Simulation summary

Crystal, Space group, Theory, Electronic DOS in a window of about ±0.2 eV centered on the Fermi energy [states/eV per atom]
HfMoGe4, "C2/m, no. 12", r2SCAN+SOC, 0.288